DFT results

With r2SCAN+rVV10, we obtain for the reaction Ru(tmm)(CO)3 → Ru(tmm)(CO)2* + CO (Ru(tmm)(CO)3 = tricarbonyl(trimethylenemethane)ruthenium) at a full inhibitor layer of (dimethylamino)trimethylsilane (bound by SiMe3(NMe2) + H* → SiC3H9* + C2H7N; 2.7 per nm²), less one molecule per cell, on amorphous Al$_2$O$_3$ with 7.2×10¹⁴ OH/cm² (1.11 nm² cell) (remark: not checked against measurements; one patch of a glass that a learned potential made; the slab has a lower form) a saddle-point energy relative to the isolated reactants of 0.97 eV, a barrier height measured from the adsorbed state of 1.71 eV, a TS energy on the inhibited surface relative to that on the uninhibited surface, each at its best site of 0.18 eV, a reaction energy with the products still adsorbed, referenced to the separated reactants of 0.91 eV and a reaction energy to the fully separated products, referenced to the separated reactants of 1.01 eV.
Calculations on the reaction AlMe3 → AlMe2* + Me* (AlMe3 = trimethylaluminium) at a full inhibitor layer of butanethiol (bound by BuSH → C4H9* + S* + ½ H2; 2.7 per nm²), less one molecule per cell, on clean (110) facet of W (1.48 nm² cell) with r2SCAN+rVV10 (remark: not checked against measurements; from a constrained structure, not a true saddle) yield a saddle-point energy relative to the isolated reactants of -1.97 eV.
Calculations on the reaction O-[C8H11O2Si]* + Hf(NMe2)4 → O-Hf(NMe2)3* + [C8H11O2Si]NMe2 (Hf(NMe2)4 = tetrakis(dimethylamido)hafnium) at a full inhibitor layer of trimethoxy(phenyl)silane (bound by SiPh(OMe)3 + H* → SiC8H11O2* + CH4O; 2.1 per nm²) on amorphous SiO$_2$ with 4.1×10¹⁴ OH/cm² (1.45 nm² cell) with ωB97M-V//r2SCAN+rVV10 (remark: not checked against measurements; one patch of a glass that a learned potential made; the slab has a lower form) yield a saddle-point energy relative to the isolated reactants of 0.00 eV, a barrier height measured from the adsorbed state of 0.94 eV, a reaction energy with the products still adsorbed, referenced to the separated reactants of -0.77 eV and a reaction energy to the fully separated products, referenced to the separated reactants of -0.61 eV.
With HSE06-D3(BJ)//r2SCAN+rVV10, we obtain for the reaction [C4H10O3P]H* + MoCl5 → [C4H10O3P]MoCl4* + HCl at a full inhibitor layer of butylphosphonic acid (bound by BuPO3H2 + OH* → PC4H10O3* + H2O; 3.3 per nm²) on amorphous HfO$_2$ with 6.7×10¹⁴ OH/cm² (1.19 nm² cell) (remark: not checked against measurements; an unconfirmed saddle; one patch of a glass that a learned potential made) a saddle-point energy relative to the isolated reactants of 0.25 eV and a barrier height measured from the adsorbed state of 0.95 eV.
Calculations on the reaction [C5H14NSi]* + Mo(NtBu)2(NMe2)2 → NMe2* + [C5H14NSi]Mo(NtBu)2(NMe2)* (Mo(NtBu)2(NMe2)2 = bis(tert-butylimido)bis(dimethylamido)molybdenum) at a full inhibitor layer of (dimethylamino)trimethylsilane (bound by SiMe3(NMe2) → SiC5H14N* + ½ H2; 2.0 per nm²) on bare Mo(110) (1.54 nm² cell) with r2SCAN+rVV10 (remark: not checked against measurements) yield a saddle-point energy relative to the isolated reactants of 0.15 eV, a barrier height measured from the adsorbed state of 1.45 eV and a reaction energy with the products still adsorbed, referenced to the separated reactants of -0.98 eV.
With optB88-vdW//r2SCAN+rVV10, we obtain for the reaction [C4H9S]* + HfCp(NMe2)3 → NMe2* + [C4H9S]Hf(C5H5)(NMe2)2 (HfCp(NMe2)3 = (cyclopentadienyl)tris(dimethylamido)hafnium) at a full inhibitor layer of butanethiol (bound by BuSH → C4H9S* + ½ H2; 5.7 per nm²) on clean (0001) facet of Ru (1.57 nm² cell) (remark: not checked against measurements; a structure isn't fully relaxed; a surface atom is drawn up, over an unknown barrier; an inhibitor lifts off the surface, over an unknown barrier; from a constrained structure, not a true saddle) a saddle-point energy relative to the isolated reactants of 5.30 eV and a barrier height measured from the adsorbed state of 6.20 eV.
With rev-vdW-DF2//r2SCAN+rVV10, we obtain for the reaction Ru(tmm)(CO)3 → Ru(tmm)(CO)2* + CO (Ru(tmm)(CO)3 = tricarbonyl(trimethylenemethane)ruthenium) at a full inhibitor layer of acetylacetone (enol) (bound by Hacac + NH2* → C5H7O2* + NH3; 3.4 per nm²), less one molecule per cell, on amorphous Si$_3$N$_4$ with 4.3×10¹⁴ cm⁻² NH$_2$ and 4.3×10¹⁴ cm⁻² NH (1.16 nm² cell) (remark: not checked against measurements; from a constrained structure, not a true saddle; its edge-sharing tetrahedra may be unusually reactive; one patch of a glass that a learned potential made; the slab has a lower form) a saddle-point energy relative to the isolated reactants of 1.34 eV, a barrier height measured from the adsorbed state of 1.92 eV and a TS energy on the inhibited surface relative to that on the uninhibited surface, each at its best site of 0.35 eV.
Calculations on the reaction Mo(cht)(CO)3 → C10H7MoO3* + H* (by C-H scission, on the surface's metal atoms; Mo(cht)(CO)3 = tricarbonyl(cycloheptatriene)molybdenum) at a full inhibitor layer of butanal (bound by butanal → C4H7O* + ½ H2; 5.6 per nm²) on TiN (100), bare (1.78 nm² cell) with r2SCAN+rVV10 (remark: not checked against measurements; a higher saddle may lie on the way) yield a saddle-point energy relative to the isolated reactants of 3.44 eV and a TS energy on the inhibited surface relative to that on the uninhibited surface, each at its best site of 4.16 eV.
With rev-vdW-DF2//r2SCAN+rVV10, we obtain for the reaction [C8H20NSi]* + HfCp(NMe2)3 → NMe2* + [C8H20NSi]Hf(C5H5)(NMe2)2* (HfCp(NMe2)3 = (cyclopentadienyl)tris(dimethylamido)hafnium) at a full inhibitor layer of butyl(dimethylamino)dimethylsilane (bound by SiMe2(nBu)(NMe2) → SiC8H20N* + ½ H2; 1.3 per nm²) on clean (111) facet of Cu (1.48 nm² cell) (remark: not checked against measurements; a structure isn't fully relaxed; from a constrained structure, not a true saddle) a saddle-point energy relative to the isolated reactants of 2.05 eV and a barrier height measured from the adsorbed state of 2.85 eV.